First-principles data

Ca2Lu2O5 (calcium lutetium oxide) (space group P4/mmm) was studied in HSE (remark: doubtful: the cell is unstable against strain in DFT), where its elastic modulus C11 equals 151.6 GPa, its elastic modulus C12 equals 165.8 GPa, its elastic modulus C13 equals 65.69 GPa, its elastic modulus C33 equals 147.1 GPa and its elastic modulus C44 equals 16.24 GPa.
Within GGA-PBEsol, the Ba-In compound Ba2In (space group P-62m) is found to have an elastic modulus C11 of 19.06 GPa, an elastic modulus C12 of 22.98 GPa, an elastic modulus C13 of 12.57 GPa, an elastic modulus C33 of 29.92 GPa and an elastic modulus C44 of 11.90 GPa.
Within GGA-PBEsol, the Ca-Ag-Ga compound Ca3Ag2Ga (space group P4/mmm) (remark: doubtful) is found to have an elastic modulus C11 of 60.52 GPa, an elastic modulus C12 of 38.93 GPa and an elastic modulus C33 of 65.13 GPa.
Within PET-OMat-S (machine-learned potential), the Hf-Mn-Pt-Rh compound HfMnPtRh (space group F-43m) (remark: doubtful: the cell is unstable against strain in DFT) is found to have an elastic modulus C11 of 106.0 GPa, an elastic modulus C12 of 187.4 GPa and an elastic modulus C44 of 73.10 GPa.
the Ti-Au-Ag compound TiAuAg (space group I4mm) (with the lattice vectors of ScAuAg) was studied in MACE-MPA-0 (machine-learned potential), where its elastic modulus C11 equals 49.14 GPa, its elastic modulus C12 equals 71.82 GPa, its elastic modulus C13 equals 53.04 GPa, its elastic modulus C33 equals 158.1 GPa and its elastic modulus C44 equals 43.73 GPa.
the Pt-Cd compound PtCd8 (space group I4/mmm) was studied in r²SCAN (remark: doubtful: the cell is unstable against strain in DFT), where its elastic modulus C11 equals 66.22 GPa, its elastic modulus C12 equals 87.83 GPa, its elastic modulus C13 equals 58.47 GPa, its elastic modulus C33 equals 97.55 GPa and its elastic modulus C44 equals -8.75 GPa.
ZrMo2O8 (zirconium molybdate) (space group P-3m1) was studied in r2SCAN+D3(BJ) (remark: doubtful: the cell is unstable against strain in DFT), where its elastic modulus C11 equals 85.46 GPa, its elastic modulus C12 equals 108.9 GPa, its elastic modulus C13 equals 25.07 GPa, its elastic modulus C33 equals 11.98 GPa and its elastic modulus C44 equals -13.26 GPa.
Al3B2N3As2 (space group R3m) was studied in PET-MAD-S 1.6 (machine-learned potential), where its elastic modulus C11 equals 212.1 GPa, its elastic modulus C12 equals 128.7 GPa, its elastic modulus C13 equals 11.06 GPa, its elastic modulus C33 equals 195.3 GPa and its elastic modulus C44 equals -11.10 GPa.
Within PET-MAD-S 1.6 (machine-learned potential), RbCuF6 (space group R-3) (on the lattice of CsCuF6) is found to have an elastic modulus C11 of 15.66 GPa, an elastic modulus C12 of 5.88 GPa, an elastic modulus C13 of 5.58 GPa, an elastic modulus C33 of 8.48 GPa and an elastic modulus C44 of -8.69 GPa.
Within PET-OMat-S (machine-learned potential), RuWPtAl (space group F-43m) is found to have an elastic modulus C11 of 185.3 GPa, an elastic modulus C12 of 253.5 GPa and an elastic modulus C44 of 84.01 GPa.
Within PET-OMat-S (machine-learned potential), La2Pt4GaAl3 (space group P-4m2) is found to have an elastic modulus C11 of 149.4 GPa, an elastic modulus C12 of 78.51 GPa, an elastic modulus C13 of 100.8 GPa, an elastic modulus C33 of 152.1 GPa and an elastic modulus C44 of 33.76 GPa.
Within r²SCAN, Fe2PbSi (iron lead silicide) (space group P4/mmm) (remark: doubtful: the cell is unstable against strain in DFT) is found to have an elastic modulus C11 of 144.6 GPa, an elastic modulus C12 of 71.70 GPa, an elastic modulus C13 of 42.40 GPa, an elastic modulus C33 of 117.0 GPa and an elastic modulus C44 of -95.03 GPa.
TiAgBaNaS4 (space group I-4) was studied in PET-OMat-S (machine-learned potential), where its elastic modulus C11 equals 52.91 GPa, its elastic modulus C12 equals 48.04 GPa, its elastic modulus C13 equals 27.81 GPa, its elastic modulus C33 equals 49.87 GPa and its elastic modulus C44 equals 10.86 GPa.
the Ti-Rh-Ag-Sn compound TiRhAgSn (space group F-43m) was studied in HSE (remark: doubtful: the cell is unstable against strain in DFT), where its elastic modulus C11 equals 149.4 GPa, its elastic modulus C12 equals 165.2 GPa and its elastic modulus C44 equals 47.31 GPa.
PbCdTe2 (lead cadmium telluride) (space group P3m1) was studied in MACE-MPA-0 (machine-learned potential), where its elastic modulus C11 equals 35.66 GPa, its elastic modulus C12 equals 19.66 GPa, its elastic modulus C13 equals 22.28 GPa, its elastic modulus C33 equals 43.57 GPa and its elastic modulus C44 equals -1.03 GPa.
Within PET-OMat-S (machine-learned potential), the Ru-Ni-Cu-Al compound RuNi3Cu3Al (space group R3m) is found to have an elastic modulus C11 of 295.1 GPa, an elastic modulus C12 of 134.5 GPa, an elastic modulus C13 of 91.39 GPa, an elastic modulus C33 of 325.6 GPa and an elastic modulus C44 of 34.03 GPa.
the W-Rh-Co-Cu compound WRhCoCu (space group F-43m) (with the lattice vectors of NbRhCoCu) was studied in MACE-MPA-0 (machine-learned potential), where its elastic modulus C11 equals 178.9 GPa, its elastic modulus C12 equals 218.2 GPa and its elastic modulus C44 equals 110.2 GPa.
InAuGeS4 (space group I-4) was studied in GGA-PBEsol, where its elastic modulus C11 equals 49.08 GPa, its elastic modulus C12 equals 21.01 GPa, its elastic modulus C13 equals 33.82 GPa, its elastic modulus C33 equals 55.99 GPa and its Voigt–Reuss–Hill shear modulus equals 12.85 GPa.
Within PET-OMat-S (machine-learned potential), the Cu-Ga-Sn compound Cu2Ga2Sn (space group P-3m1) (with the lattice vectors of Rh2Ga2Sn) is found to have an elastic modulus C11 of 51.69 GPa, an elastic modulus C12 of 94.62 GPa, an elastic modulus C13 of 78.37 GPa, an elastic modulus C33 of 79.71 GPa and an elastic modulus C44 of 12.33 GPa.
Within PET-OMat-S (machine-learned potential), the Pt-Sn compound Pt3Sn (space group Fm-3m) (remark: doubtful: the cell is unstable against strain in DFT) is found to have an elastic modulus C11 of 158.7 GPa, an elastic modulus C12 of 200.7 GPa and an elastic modulus C44 of 62.59 GPa.
Within PET-OMat-S (machine-learned potential), HfFeAuSi2 (space group I-4m2) is found to have an elastic modulus C11 of 115.4 GPa, an elastic modulus C12 of 170.7 GPa, an elastic modulus C13 of 113.1 GPa, an elastic modulus C33 of 274.4 GPa and an elastic modulus C44 of 49.85 GPa.
Within rVV10, Cu2Se3 (copper selenide) (space group R-3m) (remark: doubtful: the cell is unstable against strain in DFT) is found to have an elastic modulus C11 of 111.0 GPa, an elastic modulus C12 of 53.03 GPa, an elastic modulus C13 of 51.52 GPa, an elastic modulus C33 of 88.01 GPa and an elastic modulus C44 of -76.70 GPa.
Within PET-OMat-S (machine-learned potential), B4NP2Sb (space group P3m1) is found to have an elastic modulus C11 of -370.4 GPa, an elastic modulus C12 of 713.1 GPa, an elastic modulus C13 of 57.64 GPa, an elastic modulus C33 of 395.7 GPa and an elastic modulus C44 of 5.70 GPa.
Within WC, RbBr3 (rubidium tribromide) (space group R-3m) (with the lattice vectors of KBr3) is found to have an elastic modulus C11 of 14.45 GPa, an elastic modulus C12 of 20.91 GPa, an elastic modulus C13 of 19.68 GPa, an elastic modulus C33 of 28.44 GPa and an elastic modulus C44 of -2.15 GPa.
Within PET-OMAD-S (machine-learned potential), Cu2Si3 (space group P-3m1) is found to have an elastic modulus C11 of 162.3 GPa, an elastic modulus C12 of 109.2 GPa, an elastic modulus C13 of 93.58 GPa, an elastic modulus C33 of 125.4 GPa and an elastic modulus C44 of 18.45 GPa.
Within r²SCAN, Ag2BiGaS4 (silver bismuth gallium sulfide) (space group I-42m) (remark: doubtful: the cell is unstable against strain in DFT) is found to have an elastic modulus C11 of 73.39 GPa, an elastic modulus C12 of 62.36 GPa, an elastic modulus C13 of 50.87 GPa, an elastic modulus C33 of 62.33 GPa and an elastic modulus C44 of 10.91 GPa.
Within MACE-MPA-0 (machine-learned potential), NaCl (sodium chloride) (space group R3m) (with the lattice vectors of AgCl) is found to have an elastic modulus C11 of 29.08 GPa, an elastic modulus C12 of 26.98 GPa, an elastic modulus C13 of 24.33 GPa, an elastic modulus C33 of 28.12 GPa and an elastic modulus C44 of 1.88 GPa.
SnAg2STe2 (space group P3m1) was studied in MACE-MPA-0 (machine-learned potential), where its elastic modulus C11 equals 49.58 GPa, its elastic modulus C12 equals 63.10 GPa, its elastic modulus C13 equals 43.43 GPa, its elastic modulus C33 equals 68.79 GPa and its elastic modulus C44 equals 0.57 GPa.
Within PET-OMat-S (machine-learned potential), Fe2NiZnP (iron nickel zinc phosphide) (space group P4/mmm) (remark: not the ground state) is found to have an elastic modulus C11 of 272.6 GPa, an elastic modulus C12 of -2.15 GPa, an elastic modulus C13 of 24.36 GPa, an elastic modulus C33 of 312.1 GPa and an elastic modulus C44 of -0.27 GPa.
Within MACE-MPA-0 (machine-learned potential), the In-Ga-Bi compound In6GaBi (space group P4/mmm) is found to have an elastic modulus C11 of 33.32 GPa, an elastic modulus C12 of 33.19 GPa, an elastic modulus C13 of 33.00 GPa, an elastic modulus C33 of 38.37 GPa and an elastic modulus C44 of 6.53 GPa.
Cs2LiGaF6 (space group Fm-3m) was studied in PET-MAD-S 1.6 (machine-learned potential) (remark: doubtful: the cell is unstable against strain in DFT), where its elastic modulus C11 equals 32.83 GPa, its elastic modulus C12 equals 49.14 GPa and its elastic modulus C44 equals 35.68 GPa.
SrPbF6 (strontium hexafluoroplumbate) (space group R-3) (with the lattice vectors of BaPbF6) was studied in PET-MAD-S 1.6+D3(BJ) (machine-learned potential), where its elastic modulus C11 equals 27.01 GPa, its elastic modulus C12 equals 29.19 GPa, its elastic modulus C13 equals 4.19 GPa, its elastic modulus C33 equals 72.19 GPa and its elastic modulus C44 equals 5.16 GPa.